Calculated properties

monoclinic HfO2 in P21/c, defect pair of sulfur substituting for oxygen and tungsten substituting for hafnium, lowest formation energy configuration for each q by r2SCAN meta-GGA (remark: the supercell may bias an open shell's anisotropy; not checked against measurements) → lowest eigenvalue of the elastic dipole tensor in charge state +1, with the Fermi level at the VBM (positive for lattice expansion) 5.7 eV, middle principal elastic dipole moment at charge +1, Fermi level at VBM (sign convention: positive expands the crystal) 12.5 eV, largest principal value of the elastic dipole tensor in charge state +1 with the Fermi level at the VBM (positive for lattice expansion) 21.6 eV
wurtzite GaN, sodium substituting for gallium, charge 0, Cs but nearly C3v symmetry, local vibrational mode: the 2nd highest of 4, mainly a stretch of N-Na, in a phonon gap by RPBE at r2SCAN's lattice (remark: its lab check passed, but had no case like this) → harmonic wavenumber ν̃ 475 1/cm
M-phase (P21/c) ZrO2 (-111) film with 6 layers of metal ions and vacuum on both sides, clean, 1 Al in place of Zr plus 1 F in place of O per 44 Å² surface cell, dopants in the second cation layer by r2SCAN+rVV10 (remark: not checked against measurements) → incorporation energy per incorporated Al, from α-Al2O3 plus HF, with m-ZrO2 and H2O as by-products 0.230 eV per Al, dopant-induced shift in the vacuum-level step ΔE_vac (dopant side minus far side) 0.05 eV
reaction Cu(hfac)2(g) + 4 Al(CH3)3(g) → CuAl2(s) + 2 Al(hfac)(CH3)2(g) + 8/3 CH3CCH(g) + 20/3 H2(g), hfac: hexafluoroacetylacetonate by ωB97M-V with measured sublimation enthalpies and rev-vdW-DF2's formation energy of the solid (remark: this method missed its lab check) → reaction enthalpy ΔH at T = 298 K 2.04 eV
In-Zn-O in the amorphous phase (In:Zn at. ratio 1:3), Zn atom (bonded to 4 O; to 3 O without the defect; 2.41 Å from the defect) at interstitial H (charge -1; as a hydroxyl; nearest metals Zn at 2.4 Å, Zn at 2.4 Å, Zn at 2.7 Å, Zn at 2.8 Å and Zn at 2.9 Å) by r2SCAN meta-GGA (remark: not checked against measurements; a learned potential made the glass; it may ionize in a larger cell; metals trap two of the electrons, and in HSE06 such forms are almost never as stable as charge +1; includes a lasting rearrangement of the glass; without the cell's charged background, about 0.2 eV higher per unit of positive charge; with the core hole its sign may differ) → initial-state ΔBE(Zn 1s) vs. the Zn mean in the defect-free film 0.15 eV, Zn 1s binding energy shift in the initial-state approximation, relative to the same atom without the defect -0.79 eV
(0001) surface of β-Si3N4 bearing 6.0 NH2 and 6.0 NH per square nanometer, loss peak (mostly the scissor of NH2 bonded to Hf) in the infrared difference spectrum (after less before, reacting groups only, field normal to the surface, 20 cm-1 line width) of the step N-HfCl(NH2)2* + NH3 → N-Hf(NH2)3* + HCl (earlier: HfCl4 binds at N-H and loses Cl as HCl, then NH3 replaces the grafted group's Cl with NH2, releasing HCl (twice)), cell area 1.5 nm² by r2SCAN+rVV10 (remark: not checked against measurements; the product may have lower forms) → IIR lost per cell (one line of equal height) 43 km/mol
PbZrO3 in Pbam, arsenic in an interstitial position, using elemental reference phases for the atomic chemical potentials by r2SCAN with HSE06 band edges (remark: a lower state may be missing; not checked against measurements) → defect formation energy at mid-gap 2.99 eV, most stable charge state with the Fermi level at midgap 3 e
amorphous InGaZnO4 capped with amorphous SiO2 (model no. 2), Ga atom (bonded to 5 O at 1.79 to 2.16 Å; 2.7 Å from the defect's centre; 4.7 Å into the amorphous InGaZnO4 from the interface) at an O vacancy with added N (charge +5; 2.8 Å into the amorphous InGaZnO4 from the interface) in a stack by HSE06 hybrid DFT (remark: one small model of the interface; includes a wider rearrangement of the stack; an unsure alignment; atoms move off their sites; the defect has rebonded away from its first site) → IAO-derived net atomic charge q(Ga) in the ground state 1.05 e
bare θ-TaN(0001), ending in Ta, reacted hexafluoroacetylacetone (enol) (split into C5HF6O2 (on Ta) and H (on Ta)), coverage 1.12 per nm² by r2SCAN on r2SCAN+rVV10 geometries (remark: the surface is metastable, as it has a lower form; other products may be lower) → work function of the adsorbate-covered surface 5.38 eV
zircon-type ZrSiO4, strontium substituting for zirconium by DD-RSH-CAM → d_min(Sr–O), q = 0 2.26 angstrom, off-centre displacement of the Sr atom at charge 0 0.21 angstrom, d_min(Sr–O), q = -1 2.27 angstrom, off-centre displacement of the Sr atom at charge -1 0.09 angstrom, d_min(Sr–O), q = -2 2.33 angstrom, off-centre displacement of the Sr atom at charge -2 0.00 angstrom
c-Si, defect pair of an arsenic substitutional and a selenium substitutional, charge 0, spin 1/2, about C3v symmetry, nucleus: Si with 4 Si at 2.34 to 2.36 Å, 5.8 Å from the atom with the most spin, mean of 3 alike by r2SCAN on HSE06 geometries (remark: probably depends on the cell's size) → net spin within the atom's Voronoi cell 0.005 electrons
gaseous MnCp(CO)(PF3), name: carbonyl(cyclopentadienyl)(trifluorophosphine)manganese by binary-encounter-Bethe (BEB) theory on Hartree-Fock orbitals with an ωB97M-V threshold (remark: not checked against measurements; a ground state's spin is unsure) → maximum total EI cross section 20.5 Å², electron impact energy at maximum σ_ion 93 eV